Simulation summary

DFT (r2SCAN) predicts that a substitutional Sr impurity at the Ca site in rhombohedral CaCu$_3$S$_3$ in R$\bar{3}$, #148 (1 in 8) has a density of states within about 0.4 eV of the Fermi energy of 0.631 states/eV per atom.
hybrid DFT (HSE06) gives neutral N at an interstitial site in cubic Ta$_3$W$_5$ in Im$\bar{3}$m, #229 (32-atom cell) a density of states within about 0.4 eV of the Fermi energy of 0.372 states/eV per atom.
DFT (LDA) gives Ti5Cu3 in Im-3m (remark: doubtful: the average over energy may be far from the value at the Fermi level itself, and can even change the other way) a density of states within about 0.4 eV of the Fermi energy of 1.436 states/eV per atom.
LAK gives B2 CoAl a density of states within about 0.4 eV of the Fermi energy of 0.425 states/eV per atom.
rVV10 predicts that a substitutional Bi impurity at the Mo site in triclinic W$_2$TiMoTe$_8$ in P1, #1 (1 in 4) has a density of states within about 0.4 eV of the Fermi energy of 0.502 states/eV per atom.
hybrid DFT (HSE06) predicts that a neutral Nb vacancy (12-fold site) in trigonal Nb$_6$FeAs$_2$ in P31m, #157 (27-atom cell) has a density of states within about 0.4 eV of the Fermi energy of 0.453 states/eV per atom.
HSEsol predicts that a substitutional Ir impurity at the Al site in trigonal Co$_2$AlSi$_2$ in P$\bar{3}$m1, #164 (1 in 6) has a density of states within about 0.4 eV of the Fermi energy of 0.260 states/eV per atom.
DFT-PBEsol predicts that YV4Fe8 in I4/mmm has a density of states within about 0.4 eV of the Fermi energy of 1.184 states/eV per atom, a spin polarisation near the Fermi level of -4.67 % and a largest local magnetic moment (spin contribution) of 1.317 μ_B.
optPBE-vdW predicts that orthorhombic Ti$_2$Pt$_3$ in Fmmm, #69 has a density of states within about 0.4 eV of the Fermi energy of 0.764 states/eV per atom.
DFT (LDA) predicts that a substitutional Mo impurity at the Ru site in tetragonal YMnRuC$_2$ in I$\bar{4}$m2, #119 (1 in 5) has a density of states within about 0.4 eV of the Fermi energy of 0.705 states/eV per atom, a spin polarisation near the Fermi level of -4.32 %, a net spin magnetic moment per cell of 1.771 μ_B and a largest local magnetic moment (spin contribution) of 0.390 μ_B.
hybrid DFT (HSE06) gives a substitutional Au impurity at the Pd site (next to 4 Pd and 8 Pt) in monoclinic IrPt$_4$Pd$_3$ in C2/m, #12 (1 in 12) a density of states within about 0.4 eV of the Fermi energy of 1.016 states/eV per atom.
DFT (r2SCAN) predicts that a substitutional Co impurity at the Ir site (4-fold site) in orthorhombic Y$_2$Ir$_3$PdGa$_4$ in C222, #21 (1 in 9) has a density of states within about 0.4 eV of the Fermi energy of 0.527 states/eV per atom.